First-principles data

Compound & Space group & Theory & Result \\
\hline
AlY$_{3}$GeO$_{8}$ & Cm, no. 8 & MACE-MPA-0+D3(BJ) (machine-learned potential) & lowest optical-branch frequency at the BZ center (negative for an imaginary mode) -125.8 cm^-1 \\
InAl3As3P & Pm & DFT (PBEsol) & lowest optical-branch frequency at the BZ center (negative for an imaginary mode) 45.63 cm^-1 \\
ZrV2C2 & Immm & DFT (r2SCAN) & lowest optical-branch frequency at the BZ center (negative for an imaginary mode) 189.1 cm^-1 \\
SnMg$_{4}$GeO$_{8}$ & F-43m, no. 216 & DFT (PBEsol) & lowest optical-branch frequency at the BZ center (negative for an imaginary mode) 156.8 cm^-1; average high-frequency dielectric constant 3.651; n$_{avg}$ (long-wavelength limit, mean over directions) 1.911; birefringence n$_{∥}$ − n$_{⊥}$ relative to the optic axis 0.000 \\